First-principles data

| crystal | space group | theory | heat of formation [eV atom⁻¹] |
|---|---|---|---|
| tetragonal ZrTaC2 | P4/nmm, No. 129 | r²SCAN | -0.85 |